Calculated properties

Crystal  Symmetry  Case  Theory  Remark  Defect formation energy [eV]
Zr2TiMnS6  No. 146  point defect Vac_S (q = 0) (site 2 of 2), supercell size: 30 atoms, reference: pure elements  DFT-r2SCAN  doubtful: it includes the strain energy of another functional's geometry  3.8
LaAl2Si2  No. 164  point defect Vac_La (q = 0), supercell size: 45 atoms, reference: pure elements  DFT-PBEsol  doubtful  3.6